Within LDA, Cr₁₇SiAl₉ in I4mm is found to have an electronic DOS in a window of about ±0.4 eV centered on the Fermi energy of 0.778 states/eV per atom.
Within HSE, a neutral Pt vacancy in La3Pt2NiIn3 in P31m (27-atom cell) is found to have an electronic DOS in a window of about ±0.4 eV centered on the Fermi energy of 0.569 states/eV per atom.
Zn substituting for Al in ScV2AlO6 in R3 (1 in 4) was studied in r2SCAN+rVV10 (remark: doubtful: the run may have ended in a false, metastable or unconverged electronic or spin state), where its electronic DOS in a window of about ±0.4 eV centered on the Fermi energy equals 0.310 states/eV per atom and its largest local spin magnetic moment μ_spin equals 1.665 Bohr magnetons.
Within BLYP, a neutral C-on-Si antisite (C_Si) (site 2 of 2) in NbSi₄C₅ in I-4m2 (50-atom cell) is found to have an electronic DOS in a window of about ±0.4 eV centered on the Fermi energy of 0.261 states/eV per atom.
Within GGA-PBEsol, a neutral Pd vacancy defect (Vac_Pd) (site 3 of 6) in Pd₁₅CuIn₄ in P4/mmm (40-atom cell) is found to have an electronic DOS in a window of about ±0.4 eV centered on the Fermi energy of 0.794 states/eV per atom.
As substituting for Ge (As_Ge) in Au₃Cu₂Ge in P4/mmm (1 in 4) was studied in r²SCAN (remark: doubtful), where its electronic DOS in a window of about ±0.4 eV centered on the Fermi energy equals 0.325 states/eV per atom.
In substituting for Pt (In_Pt) in CaF2-type PtAl₂ (1 in 16) was studied in GGA-PBEsol, where its electronic DOS in a window of about ±0.4 eV centered on the Fermi energy equals 0.367 states/eV per atom.
Re substituting for Mg (Re_Mg) in spinel MgV₂O₄ in Fd-3m (1 in 4) was studied in GGA-PBEsol (remark: not the ground state), where its electronic DOS in a window of about ±0.4 eV centered on the Fermi energy equals 0.706 states/eV per atom, its spin polarisation near the Fermi level equals 58.62 %, its cell spin magnetic moment equals 16.89 Bohr magnetons and its largest local spin magnetic moment μ_spin equals 1.839 Bohr magnetons.
Si substituting for C (Si_C) in Ni₃ZnC in Pm-3m (1 in 8) was studied in LDA, where its electronic DOS in a window of about ±0.4 eV centered on the Fermi energy equals 0.544 states/eV per atom.
Within WC, In substituting for Pd (In_Pd) in SrPdZnGe₂ in I-4m2 (1 in 5) is found to have an electronic DOS in a window of about ±0.4 eV centered on the Fermi energy of 0.292 states/eV per atom.
Ca₂Pd₆Sb in C2/m was studied in HISS, where its electronic DOS in a window of about ±0.4 eV centered on the Fermi energy equals 0.355 states/eV per atom.
Within HSE, CuMn4GaSe8 in I-4m2 is found to have an electronic DOS in a window of about ±0.4 eV centered on the Fermi energy of 0.269 states/eV per atom, a spin polarisation near the Fermi level of 96.67 % and a largest local spin magnetic moment μ_spin of 4.133 Bohr magnetons.
MgRh₄In₃ in I4/mmm was studied in HSE, where its electronic DOS in a window of about ±0.4 eV centered on the Fermi energy equals 0.157 states/eV per atom, its VRH shear modulus G equals 85.87 GPa, its VRH Young's modulus equals 219.2 GPa, its stiffness matrix element C11 equals 284.2 GPa, its stiffness matrix element C12 equals 91.32 GPa and its stiffness matrix element C13 equals 114.5 GPa.
Au substituting for Zn (Au_Zn) in Ca₂Ag₅Zn₂ in P4/mmm (1 in 8) was studied in GAM, where its electronic DOS in a window of about ±0.4 eV centered on the Fermi energy equals 0.396 states/eV per atom.
Within GFN1-xTB (tight binding), a neutral Mo-on-W antisite in TaW2MoSe8 in P-6m2 (36-atom cell) is found to have an electronic DOS in a window of about ±0.4 eV centered on the Fermi energy of 0.311 states/eV per atom.
Within r²SCAN, Y substituting for La (Y_La) (site 1 of 2) in Ca₃La₃Sn₄ in Amm2 (1 in 9) is found to have an electronic DOS in a window of about ±0.4 eV centered on the Fermi energy of 0.551 states/eV per atom.
Sc substituting for Y (Sc_Y) in YPtCuGa₂ in P4/nmm (1 in 6) was studied in r²SCAN, where its electronic DOS in a window of about ±0.4 eV centered on the Fermi energy equals 0.493 states/eV per atom.
Within r²SCAN, a neutral Ru vacancy defect (Vac_Ru) (next to 3 Ga and 6 U) in URuGa in P31m (27-atom cell) is found to have an electronic DOS in a window of about ±0.4 eV centered on the Fermi energy of 1.087 states/eV per atom, a spin polarisation near the Fermi level of 25.86 % and a largest local spin magnetic moment μ_spin of 1.749 Bohr magnetons.
Mg₅NiRh₅P in C2/m (close pair) was studied in r²SCAN, where its electronic DOS in a window of about ±0.4 eV centered on the Fermi energy equals 0.303 states/eV per atom and its E_int of the pair (< 0 for attraction) equals 0.102 eV.
Within r²SCAN, Pt substituting for Ni (Pt_Ni) (site 3 of 3) in MoNi₅ in Cmmm (1 in 30) is found to have an electronic DOS in a window of about ±0.4 eV centered on the Fermi energy of 1.020 states/eV per atom.
MoSi₂C₃ in P6₃mc was studied in GGA-PBEsol, where its electronic DOS in a window of about ±0.4 eV centered on the Fermi energy equals 0.308 states/eV per atom.
Within HSE, MnB₄ in Pnnm is found to have an electronic DOS in a window of about ±0.4 eV centered on the Fermi energy of 0.063 states/eV per atom, a spin polarisation near the Fermi level of -15.59 % and a largest local spin magnetic moment μ_spin of 0.791 Bohr magnetons.
Within GGA-PBEsol, OsRu₈As₆ in R-3 is found to have an electronic DOS in a window of about ±0.4 eV centered on the Fermi energy of 0.718 states/eV per atom and a formation energy referenced to the P-3m1 phases of Ru₃As₂ and Os₃As₂ of 0.079 meV per atom.
CaGe2P2 in C2/m was studied in HSE, where its electronic DOS in a window of about ±0.4 eV centered on the Fermi energy equals 0.074 states/eV per atom.
CaLa5S8 in I-4 was studied in r²SCAN, where its electronic DOS in a window of about ±0.4 eV centered on the Fermi energy equals 0.541 states/eV per atom.
Ba2Au4GaGe3 in P-4m2 was studied in HSE, where its electronic DOS in a window of about ±0.4 eV centered on the Fermi energy equals 0.396 states/eV per atom.
Mn substituting for Co (site 1 of 3) in Co7B3 in P63mc (1 in 28) was studied in HSE (remark: doubtful: the cell isn't fully relaxed), where its electronic DOS in a window of about ±0.4 eV centered on the Fermi energy equals 0.150 states/eV per atom, its spin polarisation near the Fermi level equals 25.39 %, its cell spin magnetic moment equals 46 Bohr magnetons and its largest local spin magnetic moment μ_spin equals 3.506 Bohr magnetons.
A neutral O interstitial defect (Oᵢ) in Li₃Tl in Fm-3m (32-atom cell) was studied in HSE, where its electronic DOS in a window of about ±0.4 eV centered on the Fermi energy equals 0.312 states/eV per atom.
Within GGA-PBEsol, La₈Pt₂Se₂TeS₃ in C2/m is found to have an electronic DOS in a window of about ±0.4 eV centered on the Fermi energy of 0.657 states/eV per atom and a formation energy referenced to the Imma phases of La₄PtSeS₂ and La₄PtSeTe₂ of 15.24 meV per atom.
ZrV19Mo4Si8 in I-4m2 was studied in GGA-PBEsol, where its electronic DOS in a window of about ±0.4 eV centered on the Fermi energy equals 1.075 states/eV per atom.
Fe substituting for Hf (Fe_Hf) (6-fold site) in Hf₃Si₂ in P4/mbm (1 in 18) was studied in r2SCAN+rVV10, where its electronic DOS in a window of about ±0.4 eV centered on the Fermi energy equals 0.568 states/eV per atom, its spin polarisation near the Fermi level equals -0.19 %, its cell spin magnetic moment equals 2.014 Bohr magnetons and its largest local spin magnetic moment μ_spin equals 2.918 Bohr magnetons.
Within BEEF-vdW, YMnPt₆ in P4/mmm is found to have an electronic DOS in a window of about ±0.4 eV centered on the Fermi energy of 0.751 states/eV per atom, a spin polarisation near the Fermi level of 9.84 % and a largest local spin magnetic moment μ_spin of 3.894 Bohr magnetons.